Calculated properties

When manganese titanate (0001) [R$\bar{3}$] grown on zinc metasilicate (100) [C2/c] is calculated with r²SCAN+rVV10, the work of separation (WoS) is 1.55 J/m^2 and the interfacial dipole is -0.11 eV. When hafnium disilicide (010) [Cmcm] grown on germanium (100) [Fd$\bar{3}$m] is calculated with r²SCAN+rVV10 (remark: this method failed a lab check: work of separation), the work of separation (WoS) is 1.96 J/m^2. When tantalum (100) [Im$\bar{3}$m] grown on silica (01$\bar{1}$1) [P3$_2$21] is calculated with r²SCAN+rVV10 (remark: this method failed a lab check: work of separation), the work of separation (WoS) is 2.21 J/m^2. When magnesium selenide (100) [Fm$\bar{3}$m] grown on potassium auride oxide (100) [Pm$\bar{3}$m] is calculated with r²SCAN+rVV10, the work of separation (WoS) is 1.14 J/m^2, the shortest interatomic distance across the interface is 1.98 Å and the interfacial dipole is 3.66 eV. We ran r²SCAN+rVV10 on PZT 50/50 (100) [I4mm] [perovskite (110)] grown on yttrium scandate (001) [Pnma] and found that its work of separation (WoS) is 2.66 J/m^2 and its interfacial dipole is -0.55 eV. When nickel arsenide (10$\bar{1}$1) [P6$_3$/mmc] grown on indium monosulfide (100) [Pnnm] is calculated with r²SCAN+rVV10 (remark: this method failed a lab check: work of separation), the work of separation (WoS) is 0.54 J/m^2. When beryllium sulfide (110) [F$\bar{4}$3m] grown on YAG (110) [Ia$\bar{3}$d] is calculated with r²SCAN+rVV10, the work of separation (WoS) is 1.48 J/m^2 and the interfacial dipole is 2.15 eV.